With HSE06, we obtain for Ir3V in Pm-3m (r2SCAN-relaxed structure) a mean Fermi velocity of 8.12 ×10⁵ m/s.

With r2SCAN on r2SCAN+rVV10 geometries, we obtain for a surface Mo atom (bonded to H and 10 Mo, and to C of the adsorbate; 0.1 Å above the adsorbate-free surface's top heavy atom) beside reacted AlHMe2 (split into CH3Al (on Mo), H (on Mo) and CH3 (on Mo)) on clean (110) surface of molybdenum (areal coverage of 0.89 per square nanometer) (remark: other products may be lower) a Bader charge of Mo (ground state) of 0.28 e and a Bader charge of Mo (with the core hole, counting its charge) of -0.17 e.

Calculations on WF6 adsorbed on Si0.5Ge0.5(100) with OH on the Si and H on the Ge of each dimer, on alternate sides of the row (not dissociated, surface concentration 0.82E14 cm-2) with r2SCAN+rVV10 (remark: one random arrangement of the alloy) yield a net Bader charge on the adsorbate of -0.23 e and a vacuum level shift on adsorption of 0.66 eV.

Calculations on the process e⁻ + SiCl2(C2H4) → SiCl2⁻ + C2H4 (DEA, gas phase) with B2GP-PLYP-D3(BJ)//ωB97X-D3(BJ) (remark: not checked against measurements) yield a thermochemical threshold energy at 0 K of -0.23 eV.

Calculations on the CH3N(CH3)CH2C(CH3)O adsorbate on Cu(111) with r2SCAN+rVV10//rev-vdW-DF2 (remark: the same calculation in rev-vdW-DF2 missed its lab check on binding energies) yield a harmonic free energy of adsorption at 10 Pa (200 °C) of 0.19 eV, a harmonic free energy of adsorption at 10 Pa (300 °C) of 0.47 eV and a harmonic free energy of adsorption at 10 Pa (400 °C) of 0.74 eV.

With scalar-relativistic LDA, we obtain for a pair of neutral Ga and Zr atoms in vacuum (lowest electronic state found, classical scattering, repulsive part of the potential, vs. center-of-mass energy) (remark: not checked against measurements) a momentum-transfer cross section (at 100 eV) of 4.21 Å², a momentum-transfer cross section (at 300 eV) of 2.59 Å², a momentum-transfer cross section (at 1000 eV) of 1.42 Å² and a momentum-transfer cross section (at 3000 eV) of 0.758 Å².

With detailed balance with unit sticking on rev-vdW-DF2, we obtain for Ni(CH2CHCH2)2 adsorbed on Ni(111) (remark: this method missed its lab check on binding energies) a log10 of the desorption rate constant in s⁻¹ (200 °C) of -4.6, a log10 of the desorption rate constant in s⁻¹ (300 °C) of -0.7 and a log10 of the desorption rate constant in s⁻¹ (400 °C) of 2.0.

With r2SCAN+rVV10, we obtain for the reaction O-H* + ZrCl4 → O-ZrCl3* + HCl at a full inhibitor layer of (dimethylamino)trimethylsilane (bound by SiMe3(NMe2) + H* → SiC3H9* + C2H7N; 2.8 per nm²), less one molecule per cell, on amorphous SiO2 with 4.1×10¹⁴ OH/cm² (slab cell with a surface area of 1.45 nm²) (remark: not checked against measurements; one patch of a glass that a learned potential made; the slab has a lower form) a transition-state energy (relative to the separated reactants) of -0.24 eV, an activation barrier (from the adsorbed state) of 0.69 eV, a shift of the transition-state energy by the inhibitor (inhibited less uninhibited surface, each at its best site) of 0.46 eV, a reaction energy (from the separated reactants to the adsorbed products) of -0.54 eV and a reaction energy (from the separated reactants to the separated products) of -0.02 eV.

Calculations on an In atom (neighbours O at 2.05, 2.12, 2.16 and 2.24 Å; nearest metal Ga at 2.98 Å; 1.83 Å from the defect) with the most spin in its sphere at an O vacancy (charge +1; the missing O was bonded to 3 In; nearest metals In at 1.8 Å, In at 2.0 Å, In at 2.2 Å, Zn at 3.2 Å and Zn at 3.4 Å) in reduced-density amorphous InGaZnO4 (ρ = 4.75 g cm⁻³) with HSE06 on r2SCAN geometries (remark: a learned potential made the glass; this form is never the stable one in HSE06) yield a net s spin on the atom (in its PAW sphere) of 0.090 electrons, a net p spin on the atom (in its PAW sphere) of 0.077 electrons and a net d spin on the atom (in its PAW sphere) of 0.007 electrons.

Calculations on the transition state of the gas-phase abstraction reaction between RhCl(CO)2 and SiH3 to give Rh(CO)2 and SiH3Cl (via the spin-doublet route) with ωB97X-D3(BJ) yield a magnitude of the imaginary frequency of 164 cm-1, a Rh-Si distance (additional bond between the two reactants) of 2.49 Å, a Rh-Si Mayer bond order (additional bond between the two reactants) of 0.56, a total Hirshfeld charge on the first reactant's atoms of -0.01 e and a net spin population on the first reactant's atoms of 0.98.

With rev-vdW-DF2, we obtain for the reaction H2* + Cl* → HCl* + H* on Mo/Si-terminated tetragonal MoSi2(110) (remark: this method missed its lab check) an activation barrier from the separately adsorbed reactants of 1.33 eV.

With ωB97M-V/C-PCM//B3LYP-D4, we obtain for HF2⁻-mediated Ge–O bond breaking with NH4⁺ participation in the GeO2 model compound Ge(OH)3-OGe(OH)3 in water (1 M pre-complexed etchant, +3 explicit H2O, associative route) (remark: this method missed its lab check) a Gibbs energy barrier at 25 °C (largest rise from the reactants or any minimum reached first) of 21.0 kJ/mol and a log10 of the Eyring rate per bond in s⁻¹ (25 °C, 1 mol/L of preassociated etchant) of 9.1.

Calculations on the reaction O-H* + HfCp(NMe2)3 → O-Hf(C5H5)(NMe2)2* + HNMe2 (HfCp(NMe2)3 = (cyclopentadienyl)tris(dimethylamido)hafnium) on amorphous Ta2O5 with 4.7×10¹⁴ OH/cm² (slab cell with a surface area of 1.27 nm²) with HSE06-D3(BJ)//r2SCAN+rVV10 (remark: not checked against measurements; one patch of a glass that a learned potential made; the slab has a lower form) yield a reaction energy (from the separated reactants to the adsorbed products) of -2.84 eV, a reaction energy (from the separated reactants to the separated products) of -1.96 eV, a reaction energy (from the separated reactants to the separated products, with the surface annealed) of -2.08 eV and a desorption energy of the gaseous product of 0.88 eV.

Calculations on substitutional Ag at a top-layer Al site of the Al-terminated θ-CuAl2(001) surface with RPBE on rescaled rev-vdW-DF2 geometries (remark: the same calculation in rev-vdW-DF2 missed its lab check on pure metals) yield a substitution energy (Ag taken from solid Ag, Al returned to solid Al) of 0.04 eV and a segregation energy (from the like site 4.7 Å deep, negative if this site is favored) of -0.37 eV.

With rev-vdW-DF2//r2SCAN+rVV10, we obtain for RuO4 adsorbed on a full inhibitor layer of benzenethiol (bound by PhSH + NH2* → C6H5S* + NH3; 3.4 per nm²) on a-Si3N4 with 4.3 NH2/nm² and 4.3 NH/nm² (slab cell with a surface area of 1.16 nm²) (remark: not checked against measurements; one patch of a glass that a learned potential made; the slab has a lower form) a molecular adsorption energy (negative if bound) of -0.30 eV.

With r2SCAN, we obtain for an O atom (bonded to 2 In and 1 Ga at 1.78 to 2.14 Å) in amorphous In-Ga-O with In:Ga = 3:1 (pristine, quenched model 3) (remark: such values missed their lab check; a learned potential made the glass) a quadrupole coupling C_Q of ¹⁷O of 4.57 MHz and a field-gradient asymmetry η of 0.74.